Q: What does B1WC give for ordered Cs0.5K0.5NaTe0.25Se0.75 in Pm (remark: doubtful: it includes the strain energy of another functional's geometry)?
A: The energy of mixing from CsKNa2Te2 and CsKNa2Se2 in the P21/m structure is 10.69 meV/atom.

Task: estimate the B1WC result for ordered Cs0.5K0.5NaTe0.5Se0.5 in Pm (remark: doubtful: it includes the strain energy of another functional's geometry).
Answer: energy of mixing from CsKNa2Te2 and CsKNa2Se2 in the P21/m structure 9.223 meV/atom